DFT results

An In atom (neighbours O at 2.03, 2.10, 2.15, 2.40 and 2.53 Å; H at 1.92 Å; nearest metal Zn at 3.00 Å; 1.92 Å from the defect) at interstitial H (charge -1; as H on metal; nearest metals In at 1.9 Å, In at 2.0 Å, Zn at 3.3 Å, Zn at 3.3 Å and Ga at 3.3 Å) in InGaZnO₄ in the amorphous phase was studied in r2SCAN meta-GGA (remark: not checked against measurements; a learned potential made the glass; usually not the lowest form at this charge; without the cell's charged background, about 0.2 eV higher per unit of positive charge; with the core hole its sign may differ), where its initial-state In 1s core-level binding energy shift relative to the In average in the defect-free film equals -0.14 eV and its initial-state In 1s core-level binding energy shift relative to the same atom in the defect-free structure equals -0.13 eV.